DFT results

| compound | system | functional | remark | result |
|---|---|---|---|---|
| NH₂/NH-terminated β-Si₃N₄(0001) with 6.0 NH₂ nm⁻² and 6.0 NH nm⁻² | N atom (in C4H12NSi; bonded to H, C and Si; accepting an H bond from N) of the adsorbed product of the step N-H* + SiH2(NHtBu)2 → N-SiH2(NHtBu)* + tBuNH2, adsorbed at an areal density of 0.67/nm² | r2SCAN+rVV10 | the product may have lower forms | r(N-H) 1.01 angstrom; r(N-C) 1.47 angstrom; r(N-Si) 1.73 angstrom; r(H···A) as hydrogen-bond acceptor from N–H 2.29 angstrom; height relative to the topmost heavy atom of the surface before adsorption 2.1 angstrom |
| silanol-terminated SiO₂ (α-cristobalite, (101) face) with 4.9 single ≡Si–OH sites per nm² | N atom (in H3N2Ru; bonded to 2 H, N and Ru) of the adsorbed product of the step O-Ru(C5H5)* + N2H4 → O-Ru(NHNH2)* + CpH (earlier: RuCp2 binds at O-H and loses Cp as CpH), adsorbed at an areal density of 0.61/nm² | r2SCAN+rVV10 | the product may have lower forms | r(N-H) 1.02 angstrom; bond length d(N-N) 1.42 angstrom; r(N-Ru) 2.03 angstrom; height relative to the topmost heavy atom of the surface before adsorption 1.3 angstrom |